Simulation summary

When TaMo3S6Se2 in No. 44 (+2% [100] uniaxial strain) is calculated with PBE+D3(BJ), the average volume per atom is 18.4 Å^3/atom.